LiSc5Al2 (space group P4/mmm), interstitial N by r²SCAN (remark: in a cell of 16 atoms) => binding energy of one added N atom 4.63 eV, volume that one added N atom takes up 0.7 Å³
Y2ScTiGe2 (space group Pccm), interstitial N by r²SCAN => binding energy of one added N atom 2.71 eV, volume that one added N atom takes up 5.3 Å³, change of the cell's net moment with one N atom added 1.23 μB
Ca48HfAl17 (space group P-1), interstitial N by r²SCAN => binding energy of one added N atom 4.00 eV, volume that one added N atom takes up -7.4 Å³, change of the cell's net moment with one N atom added 3.8 μB
TbCuSi (space group P63/mmc), interstitial N by r²SCAN (remark: in a cell of 18 atoms) => binding energy of one added N atom 1.17 eV, volume that one added N atom takes up 5.7 Å³
Ti3Cr2Si3 (space group C2/m), interstitial N by r²SCAN => binding energy of one added N atom 1.16 eV, volume that one added N atom takes up 4.7 Å³, change of the cell's net moment with one N atom added 0.00 μB
SrCa2Ga2Si2 (space group Immm), interstitial N by r²SCAN (remark: in a cell of 14 atoms) => binding energy of one added N atom 1.08 eV, volume that one added N atom takes up 10.3 Å³
Ti15Ga5Sn4 (space group Cmcm), interstitial N by r²SCAN => binding energy of one added N atom 4.05 eV, volume that one added N atom takes up -2.1 Å³, change of the cell's net moment with one N atom added 0.39 μB
SrLaSc3RuSn2 (space group P4/mmm), interstitial N by r²SCAN => binding energy of one added N atom 4.45 eV, volume that one added N atom takes up -6.1 Å³, change of the cell's net moment with one N atom added 0.00 μB
Y3Ni2Si3 (space group Cmcm), interstitial N by r²SCAN (remark: in a cell of 32 atoms) => binding energy of one added N atom 1.42 eV, volume that one added N atom takes up 6.6 Å³
EuAl3 (space group P6_3/mmc), interstitial N by r²SCAN => binding energy of one added N atom 1.46 eV, volume that one added N atom takes up 3.2 Å³, change of the cell's net moment with one N atom added -0.14 μB
Ca5Al2 (space group Ibam), interstitial N by r²SCAN => binding energy of one added N atom 2.46 eV, volume that one added N atom takes up -7.3 Å³, change of the cell's net moment with one N atom added 0.67 μB
Ti3Si2 (space group P6_3mc), interstitial N by LDA => binding energy of one added N atom 4.52 eV, volume that one added N atom takes up -1.8 Å³, change of the cell's net moment with one N atom added 0.00 μB
Th5Si4 (space group P6/mmm), interstitial N by r²SCAN => binding energy of one added N atom 2.72 eV, volume that one added N atom takes up 1.8 Å³, change of the cell's net moment with one N atom added 0.00 μB
YScAl (space group P63/mmc), interstitial N by r²SCAN => binding energy of one added N atom 3.28 eV, volume that one added N atom takes up 17.9 Å³, change of the cell's net moment with one N atom added -9.68 μB
Sc10Ru2Sn5 (space group Cm), interstitial N by r²SCAN => binding energy of one added N atom 2.83 eV, volume that one added N atom takes up -4.6 Å³, change of the cell's net moment with one N atom added 0.00 μB
Ni20Ga3B6 (space group Fm-3m), interstitial N by r²SCAN => binding energy of one added N atom -1.76 eV, volume that one added N atom takes up 8.3 Å³, change of the cell's net moment with one N atom added 0.00 μB
Y2ScSi2 (space group P4/mbm), interstitial N by PBEsol => binding energy of one added N atom 3.51 eV, volume that one added N atom takes up 1.3 Å³, change of the cell's net moment with one N atom added 0.00 μB
Sc3PdAl2 (space group Fd-3m), interstitial N by r²SCAN => binding energy of one added N atom 4.52 eV, volume that one added N atom takes up -3.1 Å³, change of the cell's net moment with one N atom added -2.3 μB
Y2ZrSi2 (space group P4/mbm), interstitial N by r²SCAN => binding energy of one added N atom 3.54 eV, volume that one added N atom takes up -0.8 Å³, change of the cell's net moment with one N atom added 0.00 μB
CaLaSc3RuSn2 (space group P4/mmm), interstitial N by r²SCAN => binding energy of one added N atom 4.42 eV, volume that one added N atom takes up -2.8 Å³, change of the cell's net moment with one N atom added 0.77 μB
Sr3LaAl8 (space group Pmm2), interstitial N by r²SCAN => binding energy of one added N atom 1.94 eV, volume that one added N atom takes up 8.0 Å³, change of the cell's net moment with one N atom added -1 μB
Sc5PdGe2 (space group Cmcm), interstitial N by r²SCAN => binding energy of one added N atom 3.64 eV, volume that one added N atom takes up -4.9 Å³, change of the cell's net moment with one N atom added 0.00 μB